Within HSE06, Te<sub>P</sub> (4-fold site) in BaCu<sub>2</sub>P<sub>2</sub> [Cmme] (sublattice concentration 1/12) (remark: doubtful: this method may have relaxed the cell to another structure than the given one) is found to have an electronic density of states near the Fermi level (within about 0.4 eV) of 0.271 states/eV per atom. Within EV93, W<sub>Mo</sub> (site 2 of 4) in Mo<sub>9</sub>Pt<sub>2</sub>Ag [P2/m] (sublattice concentration 1/18) is found to have an electronic density of states near the Fermi level (within about 0.4 eV) of 0.799 states/eV per atom. Within vdW-DF, a neutral Ti vacancy in Ti2Al2Hf2C5 [R-3m] (33-atom cell) is found to have an electronic density of states near the Fermi level (within about 0.4 eV) of 0.189 states/eV per atom. A neutral N interstitial in Ba2Rh5Ge4 [Fmmm] (33-atom cell) was studied in r2SCAN, where its electronic density of states near the Fermi level (within about 0.4 eV) equals 0.370 states/eV per atom. W<sub>3</sub>Mo<sub>2</sub>Si<sub>10</sub> [I4/mmm] was studied in HSE06, where its electronic density of states near the Fermi level (within about 0.4 eV) equals 0.064 states/eV per atom. Within LDA, Zr<sub>3</sub>PAs [Cmcm] is found to have an electronic density of states near the Fermi level (within about 0.4 eV) of 0.659 states/eV per atom. Cl<sub>B</sub> in platinum monoboride [R-3m] (sublattice concentration 1/14) was studied in HSE06, where its electronic density of states near the Fermi level (within about 0.4 eV) equals 0.167 states/eV per atom. Ag<sub>Rh</sub> in La<sub>5</sub>Rh<sub>2</sub>Au [Fmmm] (sublattice concentration 1/8) was studied in r2SCAN, where its electronic density of states near the Fermi level (within about 0.4 eV) equals 1.032 states/eV per atom.